AsCaLaS (space group R3m, No. 160) was studied in r2SCAN+rVV10, where its distance between the nearest calcium and sulfur atoms equals 2.97 angstrom and its distance between the nearest lanthanum and arsenic atoms equals 2.97 angstrom.

Within r2SCAN+rVV10, Ba<sub>3</sub>Se<sub>2</sub>Te (space group Immm, No. 71) is found to have a distance between the nearest barium and selenium atoms of 3.29 angstrom and a distance between the nearest barium and tellurium atoms of 3.38 angstrom.

Cl<sub>7</sub>Hg<sub>2</sub>Tl<sub>3</sub> (space group I4/mmm, No. 139) was studied in r2SCAN+rVV10, where its distance between the nearest mercury and chlorine atoms equals 2.54 angstrom and its distance between the nearest thallium and chlorine atoms equals 3.05 angstrom.

ZnGeN<sub>2</sub> (zinc germanium nitride) (space group P2<sub>1</sub>/c, No. 14) was studied in DFT-r2SCAN, where its distance between the nearest germanium and nitrogen atoms equals 1.85 angstrom and its distance between the nearest zinc and nitrogen atoms equals 1.98 angstrom.